DFT results

| Compound | Symmetry | System | Theory | Remark | Calculated minimum vertical band gap [eV] |
|---|---|---|---|---|---|
| Sn5O6 | P21/c | - | PBE0 | - | 3.240 |
| GeN4Si2 | Cc | [010] axis strained uniaxially by -0.8% | HSE06@PBE | - | 4.916 |
| Mg3O8Sn2Zn | R-3m | - | HSE06 | - | 3.061 |
| γ-HMnO2 | - | strained +2.25% in shear between [100] and [010] | PBEsol | doubtful: the k-points may have missed a band edge, or a crossing of bands | 0.830 |